{"compound": "hexagonal H6HfK2", "space_group": "P-62m", "method": "r2SCAN meta-GGA", "direction-averaged hole mass mh (harmonic mean) [m_0]": 2.461, "GH [GPa]": 26.63, "isotropic Young's modulus in the Voigt–Reuss–Hill (VRH) scheme [GPa]": 65.67, "elastic constant C11 [GPa]": 73.59, "elastic constant C12 [GPa]": 24.78, "elastic constant C13 [GPa]": 12.48}
{"compound": "orthorhombic CrIr2Ru3", "space_group": "Amm2", "method": "MACE-MPA-0 (machine-learned potential)", "compression modulus [GPa]": 345}